First-principles data

a-SiO2 slab with 4.1 surface OH per nm², reaction O-[C3H9Si]* + MoOCl4 → O-MoCl4(O[C3H9Si])* at a full inhibitor layer of (dimethylamino)trimethylsilane (bound by SiMe3(NMe2) + H* → SiC3H9* + C2H7N; 2.8 per nm²), 10 Pa gas pressure, 1.45 nm² cell by transition-state theory on optB88-vdW//r2SCAN+rVV10 (remark: not checked against measurements; one patch of a glass that a learned potential made; the product can fall back, so it assumes a further step that takes 1 s; the slab has a lower form; with estimated vibrations) → log10 of the net rate per site in s⁻¹, ignoring competing reactions (250 °C) -13.2, log10 of the net rate per site in s⁻¹, ignoring competing reactions (400 °C) -12.7, log10 of the net rate per site in s⁻¹, ignoring competing reactions (550 °C) -12.9